First-principles data

Formula & Symmetry & Case & Functional & Remark & Result & experiment \\
\hline
GaTa$_{2}$C MAX phase (20$\bar{2}$1) & P6$_{3}$/mmc, #194 & - & r²SCAN & - & surface energy γ 2.2 J m⁻² & - \\
CuNi$_{9}$Fe$_{2}$ & P4/mmm, #123 & - & r²SCAN & - & modulus of rigidity 99 GPa; Young's modulus 256 GPa & - \\
BeLi$_{2}$I$_{4}$ & I$\bar{4}$, #82 & - & r2SCAN+rVV10 & - & modulus of rigidity 8 GPa; Young's modulus 21 GPa & - \\
C14H12N4S2F2 & P-1 & - & HSE06+D3 & - & volume 11 A^3/atom & - \\
LiSiBO$_{4}$ & I$\bar{4}$, #82 & - & derived from r2SCAN and from AFQMC on cohesion (with the RPA's size correction) & - & E$_{coh}$/V (AFQMC) 0.657 eV/Å³ & - \\
antiperovskite Mg$_{3}$PN & - & - & r2SCAN+rVV10 & - & volume 14 A^3/atom & - \\
Ni$_{6}$Sc$_{2}$B (311) & Fm$\bar{3}$m, #225 & - & r²SCAN & - & E$_{vac}$ − E$_{F}$ 4.1 eV & - \\
Ruddlesden–Popper V$_{2}$Sr$_{3}$O$_{7}$ & - & - & r²SCAN & - & theoretical density 5.33 g/cm³; energy relative to competing phases -1 meV atom⁻¹; cohesive energy of the solid 5.92 eV per atom & - \\
InYS$_{3}$ (101) & Pnma, #62 & - & r²SCAN & - & surface energy γ 0.6 J m⁻² & - \\
InAuI$_{4}$ & I$\bar{4}$, #82 & - & HSE06 & - & calculated E$_{g}$^dir 2.38 eV; calculated fundamental gap including spin–orbit effects 2.07 eV & - \\
Cu$_{3}$Tm$_{2}$KSe$_{5}$ & Cmcm, #63 & - & r2SCAN+rVV10 & - & volume 22 A^3/atom & - \\
AlTa$_{4}$C$_{3}$ MAX phase (10$\bar{1}$0) & - & - & r²SCAN & - & surface energy γ 2.2 J m⁻² & - \\
thortveitite-type In2Ge2O7 & C2/m & - & G₀W₀@r2SCAN & - & lowest direct QP gap from one-shot GW starting from r2SCAN 4.49 eV; direct QP gap minus fundamental QP gap (G_0W_0 from r2SCAN) 0.00 eV & band gap 4.43 eV \\
dicesium telluride & Fm$\bar{3}$m, #225 & - & G₀W₀@HSE06 with spin-orbit coupling & - & E$_{inv}$ (G0W0, negative for inverted bands) 3.95 eV; class margin from G₀W₀ quasiparticle energies 3.95 eV & - \\
In$_{8}$As$_{7}$P & F$\bar{4}$3m, #216 & - & r2SCAN+rVV10 & - & E$_{form}$ -0.4 eV per atom & - \\
angelellite (Fe$_{4}$O$_{11}$As$_{2}$) & - & - & derived from the RPA on the spins' coupling (on r2SCAN+U's orbitals) & - & magnitude of the RPA energy difference between FM and the most stable non-FM spin configuration 146 meV per magnetic atom & - \\
Co$_{4}$ScGe$_{6}$ & I$\bar{4}$2m, #121 & - & the RPA on formation and cohesion (on r2SCAN's orbitals) & from ferromagnetic hcp Co & RPA formation energy -0.28 eV per atom & - \\
Co$_{2}$HfSi$_{2}$ & I4/mmm, #139 & - & r²SCAN & - & E$_{form}$ -0.7 eV per atom & - \\
Sc2MoO4(TeO3)2 & P21/c & - & HSE06 & - & calculated E$_{g}$^dir 4.17 eV; calculated fundamental gap including spin–orbit effects 4.12 eV & - \\
Ba$_{3}$BO$_{3}$As & P6$_{3}$/mmc, #194 & - & r²SCAN & - & theoretical density 4.91 g/cm³; energy relative to competing phases -42 meV atom⁻¹; cohesive energy of the solid 5.50 eV per atom & - \\
AlPt$_{4}$Fe$_{3}$ & Pmmm, #47 & - & r2SCAN+DMFT at 600 K with a fixed double counting, paramagnetic & - & paramagnetic DMFT band gap 0.0 eV; equal-time local moment from DMFT 2.748 Bohr magnetons; DMFT persistent local moment 2.49 Bohr magnetons & - \\
Th3Pd2Ge4 & C2/m & (001) surface & r²SCAN & - & surface energy γ 1.2 J m⁻² & - \\
alpha-VSr$_{2}$O$_{4}$ & I4/mmm, #139 & - & r2SCAN+U & - & total magnetic moment per atom 0.0 μB/atom & - \\
CoTeO$_{4}$ (010) & P2$_{1}$/c, #14 & - & r²SCAN & - & surface energy γ 1.1 J m⁻² & - \\
Fe3Co4Si & I4/mmm & - & r²SCAN & - & modulus of rigidity 121 GPa; Young's modulus 305 GPa & - \\
Pd$_{2}$SrP$_{2}$ & P4/mmm, #123 & - & r²SCAN & - & theoretical density 6.72 g/cm³; cohesive energy of the solid 4.24 eV per atom; DOS at the Fermi level 0.331 per eV per atom & - \\
TlNaS$_{3}$ (221) & Cmc2$_{1}$, #36 & - & r2SCAN+rVV10 & - & surface energy γ 0.3 J m⁻² & - \\
MnRh3 & Pm-3m & - & r²SCAN & - & total magnetic moment per atom 0.0 μB/atom & - \\
BeCd$_{3}$S$_{4}$ & I$\bar{4}$2m, #121 & - & G₀W₀@HSE06 & - & lowest direct HSE06+G0W0 bandgap 3.33 eV; minimum direct gap minus fundamental gap (G0W0 on HSE06) 0.00 eV & - \\
CoSeO3·H2O & No. 14 & - & r2SCAN+U+rVV10 & - & modulus of rigidity 24 GPa; Young's modulus 58 GPa & - \\
Ca2Au3Ga6 & P-62m & - & r²SCAN & - & total magnetic moment per atom 0.0 μB/atom & - \\
diantimony tritelluride & Pnma, #62 & - & diffusion Monte Carlo on cohesion (with LDA's fixed nodes) & - & diffusion Monte Carlo cohesive energy 2.562 eV per atom & Sb2Te3 (R-3m): cohesive energy 2.53 eV per atom (heats of formation) \\